## WMoS₂Se₂ (P-6m2), neutral Mo_Se defect, 24-atom host supercell, chemical potentials taken from the elemental phases
LDA results
remark: doubtful: it includes the strain energy of another functional's geometry
formation energy: 5.15 eV

## Zn₄ZrP₂As₂ (P4/mmm)
PET-MAD-S 1.6 (machine-learned potential) results
G_VRH: 42.83 GPa
Young's modulus E in the Hill approximation: 109.3 GPa
elastic tensor component C11: 145.3 GPa
elastic tensor component C12: 39.54 GPa
elastic tensor component C13: 49.98 GPa
elastic tensor component C33: 166.0 GPa

## Cs2KRbS6 (Cm)
PBE results
enthalpy of formation: -0.83 eV per atom

## MgZn3O4 (Pm)
PBE results
directionally averaged hole effective mass (harmonic mean): 0.653 m₀

## (100)-oriented alpha-cristobalite SiO₂ surface (P4₃2₁2), slab thickness = 5.0 Å
PBE results
calculated bandgap energy: 5.76 eV
observed: bulk SiO2 (hexagonal, P3121): band gap 8.9 eV (direct)

## ordered CaTe₀.₇₅Se₀.₂₅ (Pm-3m), neutral Te_Ca defect (next to 6 Te), 32-atom host supercell, chemical potentials taken from the elemental phases
revPBE results
remark: doubtful: it includes the strain energy of another functional's geometry
formation energy: 5.90 eV

## ordered Hf₀.₈Zr₀.₂C (C2/m), neutral V_Hf defect (site 2 of 2), 30-atom host supercell, chemical potentials taken from the elemental phases
PET-OMat-S (machine-learned potential) results
formation energy: 9.04 eV

## PtPdGe2 (Pmn21)
r2SCAN results
density of states within about 0.2 eV of the Fermi energy: 0.235 states/eV per atom